compound & space group & case & functional & index of refraction at 589 nm (excitons included) & lab value \\
\hline
SrZrO3 (strontium zirconium trioxide) & R-3c & - & HSE06+BSE & 2.177 & - \\
double perovskite Ba2YSbO6 & Fm-3m & +6.75% shear strain between [110] and [001] & HSE06+BSE & 2.079 & - \\
Ca4SnSiO8 & Cmmm & in the Ca4SiGeO8 lattice & HSE06+BSE & 1.960 & - \\
CaSnCl4 & C2/m & (100) biaxial strain, ε = +3.6% & HSE06+BSE & 2.204 & - \\
cubic perovskite strontium metasilicate & - & (001) biaxial strain, ε = -1% & HSE06+BSE & 1.976 & unstrained SrSiO3 (monoclinic): refractive index = 1.637 (at 589 nm, larger of two listed indices) \\
BeCdO2 & I-42d & - & HSE06+BSE & 2.219 & - \\
BaSnHf2O6 & Fm-3m & - & HSE06+BSE & 2.639 & - \\
Ca4ZnO5 & I4 & (001) biaxial strain, ε = +0.5% & HSE06+BSE & 2.056 & - \\